Calculated properties

Crystal; Space group; System; Theory; Remark; Result
MgScZnIn; F-43m; (110) surface, 12.0 Å film; HISS; doubtful; density of states within about 0.2 eV of the Fermi energy 0.352 states/eV per atom
ZrPd2Ag; P4/mmm; (110) surface, 9.7 Å film; v2-sregTM; -; density of states within about 0.2 eV of the Fermi energy 0.442 states/eV per atom
FePd2Ni5 (100) surface; No. 139; film thickness 5.5 Å; DFT-HSE06; -; "density of states within about 0.2 eV of the Fermi energy 0.261 states/eV per atom; DOS spin polarization near E_F -4.19 %; maximum spin magnetic moment on a single atom 3.550 μB"
Nb4Ru5Zn (110) surface; No. 123; film thickness 8.9 Å; DFT-HSE06; doubtful; density of states within about 0.2 eV of the Fermi energy 0.459 states/eV per atom
Ti5RhPd4 (110) surface; No. 123; film thickness 8.0 Å; DFT-r2SCAN; -; density of states within about 0.2 eV of the Fermi energy 1.350 states/eV per atom
La5IrGa2 (100) surface; No. 55; film thickness 19.8 Å; DFT-r2SCAN; -; density of states within about 0.2 eV of the Fermi energy 0.970 states/eV per atom
CaIn2Ir4Sn4; -; thin (001)-oriented layer, around 14 Å in thickness, indices relative to the ordered structure's axes; DFT-r2SCAN; -; density of states within about 0.2 eV of the Fermi energy 0.426 states/eV per atom
La2CuZnSi2; P-6m2; -; DFT-r2SCAN; -; density of states within about 0.2 eV of the Fermi energy 0.743 states/eV per atom
fluorite-type PtSn2 (110) surface; No. 225; film thickness 6.8 Å; vdW-DF3-opt1; -; density of states within about 0.2 eV of the Fermi energy 0.641 states/eV per atom
Au4CuGa; -; (010) film, about 11 Å thick ({001} on the underlying tetragonal axes), with Pd for the outermost Au; DFT-HSE06; doubtful; density of states within about 0.2 eV of the Fermi energy 0.387 states/eV per atom
Hf2CrSi2 (100) surface; No. 127; film thickness 9.6 Å; DFT-r2SCAN; -; "density of states within about 0.2 eV of the Fermi energy 0.571 states/eV per atom; DOS spin polarization near E_F -24.40 %; maximum spin magnetic moment on a single atom 3.150 μB"
Cu2Al5; -; thin (101)-oriented layer, thickness ~8 Å, Co replacing the outermost Cu atoms; DFT-PBEsol; doubtful; "density of states within about 0.2 eV of the Fermi energy 0.593 states/eV per atom; maximum spin magnetic moment on a single atom 0.940 μB"
Rh4NiZn (100) surface; No. 12; film thickness 13.0 Å; r2SCAN+rVV10; -; density of states within about 0.2 eV of the Fermi energy 1.472 states/eV per atom
GdCuGa3 (100) surface; No. 107; film thickness 8.2 Å; DFT-r2SCAN; -; "density of states within about 0.2 eV of the Fermi energy 0.473 states/eV per atom; DOS spin polarization near E_F -16.15 %; maximum spin magnetic moment on a single atom 6.868 μB"
FeSb2O6; -; thin (100)-oriented layer, thickness t ≈ 9 Å; DFT (LDA); -; "density of states within about 0.2 eV of the Fermi energy 0.289 states/eV per atom; DOS spin polarization near E_F -62.54 %; maximum spin magnetic moment on a single atom 3.665 μB"
ZrPd2Si2 (010) surface; No. 36; film thickness 11.2 Å; GAM; -; density of states within about 0.2 eV of the Fermi energy 0.494 states/eV per atom
MgIn2Ga; I-4m2; (110) surface, 4.4 Å film; DFT-PBEsol; doubtful; density of states within about 0.2 eV of the Fermi energy 0.483 states/eV per atom
Cu2ZnAl2; No. 59; -; HISS; -; density of states within about 0.2 eV of the Fermi energy 0.186 states/eV per atom
Zr2TaGe2; P4/mbm; (101) surface, 9.9 Å film; DFT-r2SCAN; -; density of states within about 0.2 eV of the Fermi energy 0.588 states/eV per atom
rhombohedral V2O3 (10-11) surface; -; film thickness 7.9 Å; BEEF-vdW; -; "density of states within about 0.2 eV of the Fermi energy 0.460 states/eV per atom; DOS spin polarization near E_F 52.91 %; maximum spin magnetic moment on a single atom 2.010 μB"
Mg3ZrAu2 (110) surface; No. 26; film thickness 8.1 Å; DFT-HSE06; -; density of states within about 0.2 eV of the Fermi energy 0.450 states/eV per atom
BaPdGe (001) surface; No. 198; film thickness 6.7 Å; r2SCAN+D3(BJ); -; density of states within about 0.2 eV of the Fermi energy 0.524 states/eV per atom
MoVSeTe3; C2/m; sheet, 1 layer; DFT (LDA); -; "density of states within about 0.2 eV of the Fermi energy 0.679 states/eV per atom; DOS spin polarization near E_F -19.97 %; maximum spin magnetic moment on a single atom 0.741 μB"
YRuSb2 (101) surface; No. 129; film thickness 11.8 Å; HSE12s; -; density of states within about 0.2 eV of the Fermi energy 0.254 states/eV per atom
Mg2PtSn; No. 123; -; DFT-HSE06; doubtful; density of states within about 0.2 eV of the Fermi energy 0.283 states/eV per atom
V; -; thin (0001)-oriented layer, thickness ~11 Å, Mn replacing the outermost V atoms; DFT-PBEsol; -; density of states within about 0.2 eV of the Fermi energy 1.374 states/eV per atom
Ir3Al4; No. 166; -; r2SCAN+rVV10+SOC; -; density of states within about 0.2 eV of the Fermi energy 0.407 states/eV per atom
IrCo (10-11) surface; No. 166; film thickness 6.8 Å; DFT-r2SCAN; doubtful: this method may have relaxed the cell to another structure than the given one; "density of states within about 0.2 eV of the Fermi energy 0.936 states/eV per atom; DOS spin polarization near E_F -19.22 %; maximum spin magnetic moment on a single atom 2.180 μB"
Ti2Ru3Ga (110) surface; No. 123; film thickness 8.6 Å; optPBE-vdW; -; density of states within about 0.2 eV of the Fermi energy 0.749 states/eV per atom
Cu8Si; I4/mmm; (100) surface, 11.3 Å film; DFT-HSE06; -; density of states within about 0.2 eV of the Fermi energy 0.251 states/eV per atom
AgCu2Al2; No. 127; -; PBEsol+D3; -; density of states within about 0.2 eV of the Fermi energy 0.269 states/eV per atom
PtAg (110) surface; No. 129; film thickness 7.9 Å; DFT-r2SCAN; doubtful; density of states within about 0.2 eV of the Fermi energy 0.617 states/eV per atom